## Pb3La5Se (space group P63/mcm, no. 193)
PBE results
formation energy: -0.96 eV/atom

## IrThP (space group I41md, no. 109)
r2SCAN results
formation energy: -1.40 eV/atom

## LaCoGe (space group P4/nmm)
r2SCAN+rVV10 results
formation energy: -0.60 eV/atom

## NbS2Br2 (space group P-1, no. 2)
r2SCAN+rVV10 results
formation energy: -1.01 eV/atom

## AcBO3 (space group Pm-3m, no. 221)
r2SCAN results
formation energy: -2.26 eV/atom

## Mg2PoTe (space group P3m1, no. 156)
r2SCAN+rVV10 results
formation energy: -0.88 eV/atom

## Rb2Cu9S6 (space group Pm), no spin
r2SCAN results
formation energy: -0.48 eV/atom

## sodium fluoride (NaF) (space group P63/mmc, no. 194)
r2SCAN results
formation energy: -2.93 eV/atom
experiment: NaF (villiaumite, Fm-3m): formation enthalpy -137.1 kcal/mol

## VMn (space group P4/nmm)
PBE results
formation energy: -0.11 eV/atom

## BiPO4 (space group I41/amd)
r2SCAN results
formation energy: -2.06 eV/atom
experiment: BiPO4 (monoclinic, P21/c): formation enthalpy -1173 kJ/mol, or -2.026 eV/atom

## Ca2PN3 (space group Cmc21, no. 36)
r2SCAN results
formation energy: -1.23 eV/atom

## SnLa3 (space group I4/mmm, no. 139)
PBE results
formation energy: -0.45 eV/atom

## GaAl3As4O16 (space group I-4, no. 82)
r2SCAN results
formation energy: -2.03 eV/atom

## CaYS2 (space group P4/nmm)
r2SCAN results
formation energy: -2.36 eV/atom

## L12 Fe3Ga (space group Pm-3m)
r2SCAN results
formation energy: -0.13 eV/atom

## AlMoReO8 (space group P21/m)
r2SCAN results
formation energy: -2.21 eV/atom